Within r²SCAN, substitutional Nb on the W site in ZnWF₆ in No. 148 (1/4 substitution) (remark: doubtful) is found to have an energy of substitution of -3.95 eV.